SrSnIrO6 (space group P-31c, #163) (at 300 K) was studied in r²SCAN, where its phonon thermal conductivity along the a axis equals 6.5 W m⁻¹ K⁻¹, its κ_ph ∥ b equals 6.5 W m⁻¹ K⁻¹ and its lattice thermal conductivity along the c axis equals 3.4 W m⁻¹ K⁻¹.
Y4GeTe4 (space group C2/m, #12) (at 300 K) was studied in r²SCAN+rVV10, where its lattice thermal conductivity equals 4.6 W m⁻¹ K⁻¹, its κ_L (isotopically pure) equals 4.7 W m⁻¹ K⁻¹, its phonon thermal conductivity κ_ph in grains of size 100 nm equals 2.8 W m⁻¹ K⁻¹, its lattice thermal diffusivity equals 3.6 mm²/s, its isochoric heat capacity per unit volume equals 1.29 MJ/(m³ K) and its heat-capacity-weighted mean anharmonic linewidth relative to frequency (%) equals 0.73.
Within r²SCAN, LaHfSbO6 (space group P312, #149) (at 300 K) is found to have a phonon thermal conductivity along the a axis of 6.7 W m⁻¹ K⁻¹, a κ_ph ∥ b of 6.7 W m⁻¹ K⁻¹ and a lattice thermal conductivity along the c axis of 4.7 W m⁻¹ K⁻¹.
cinnabar-type mercury selenide (at 300 K) was studied in r²SCAN+rVV10, where its phonon thermal conductivity along the a axis equals 0.59 W m⁻¹ K⁻¹, its κ_ph ∥ b equals 0.59 W m⁻¹ K⁻¹ and its lattice thermal conductivity along the c axis equals 0.80 W m⁻¹ K⁻¹. Experimentally, HgSe (F-43m) has a thermal conductivity of 1 W/(m K) (300 K) and a thermal conductivity of 0.01 W/(cm K) (300 K, lattice part).
Within r²SCAN, BiTeO4 (space group C2, #5) (at 600 K) is found to have a phonon thermal conductivity along the a axis of 1.2 W m⁻¹ K⁻¹, a κ_ph ∥ b of 0.73 W m⁻¹ K⁻¹ and a lattice thermal conductivity along the c axis of 0.92 W m⁻¹ K⁻¹.
Within r²SCAN+rVV10, Ba4As2S (space group I-42d, #122) (at 600 K) is found to have a lattice thermal conductivity of 0.62 W m⁻¹ K⁻¹, a κ_L (isotopically pure) of 0.62 W m⁻¹ K⁻¹, a phonon thermal conductivity κ_ph in grains of size 100 nm of 0.55 W m⁻¹ K⁻¹, a lattice thermal diffusivity of 0.51 mm²/s, an isochoric heat capacity per unit volume of 1.22 MJ/(m³ K) and a heat-capacity-weighted mean anharmonic linewidth relative to frequency (%) of 6.2.
Cu2HgSiTe2Se2 (space group C2) (at 300 K) was studied in r²SCAN+rVV10, where its phonon thermal conductivity along the a axis equals 1.4 W m⁻¹ K⁻¹, its κ_ph ∥ b equals 1.6 W m⁻¹ K⁻¹ and its lattice thermal conductivity along the c axis equals 1.7 W m⁻¹ K⁻¹.
Within r²SCAN, PbO2 (lead dioxide) (space group Pnma, #62) (at 600 K) is found to have a lattice thermal conductivity of 2.8 W m⁻¹ K⁻¹, a κ_L (isotopically pure) of 2.8 W m⁻¹ K⁻¹, a phonon thermal conductivity κ_ph in grains of size 100 nm of 2.4 W m⁻¹ K⁻¹, a lattice thermal diffusivity of 0.96 mm²/s, an isochoric heat capacity per unit volume of 2.94 MJ/(m³ K) and a heat-capacity-weighted mean anharmonic linewidth relative to frequency (%) of 7.5.
Within r²SCAN, Ho2Te4O11 (space group C2/c, #15) (at 300 K) is found to have a phonon thermal conductivity along the a axis of 3.2 W m⁻¹ K⁻¹, a κ_ph ∥ b of 2.6 W m⁻¹ K⁻¹ and a lattice thermal conductivity along the c axis of 2.3 W m⁻¹ K⁻¹.
Nd2AlO3N (space group I4mm, #107) (at 600 K) was studied in r²SCAN, where its lattice thermal conductivity equals 4.4 W m⁻¹ K⁻¹, its κ_L (isotopically pure) equals 4.4 W m⁻¹ K⁻¹, its phonon thermal conductivity κ_ph in grains of size 100 nm equals 3.6 W m⁻¹ K⁻¹, its lattice thermal diffusivity equals 1.4 mm²/s, its isochoric heat capacity per unit volume equals 3.12 MJ/(m³ K) and its heat-capacity-weighted mean anharmonic linewidth relative to frequency (%) equals 5.5.
Ba2Co(SeO3)2Cl2 (space group Pnnm, #58) (at 300 K) was studied in r²SCAN+U, where its lattice thermal conductivity equals 1.3 W m⁻¹ K⁻¹, its κ_L (isotopically pure) equals 1.3 W m⁻¹ K⁻¹, its phonon thermal conductivity κ_ph in grains of size 100 nm equals 1.2 W m⁻¹ K⁻¹, its lattice thermal diffusivity equals 0.70 mm²/s, its isochoric heat capacity per unit volume equals 1.92 MJ/(m³ K) and its heat-capacity-weighted mean anharmonic linewidth relative to frequency (%) equals 3.6.
BaSrMnO4 (space group I4mm, #107) (at 300 K) was studied in r²SCAN+U, where its lattice thermal conductivity equals 6.6 W m⁻¹ K⁻¹, its κ_L (isotopically pure) equals 6.7 W m⁻¹ K⁻¹, its phonon thermal conductivity κ_ph in grains of size 100 nm equals 4.5 W m⁻¹ K⁻¹, its lattice thermal diffusivity equals 2.7 mm²/s, its isochoric heat capacity per unit volume equals 2.49 MJ/(m³ K) and its heat-capacity-weighted mean anharmonic linewidth relative to frequency (%) equals 2.2.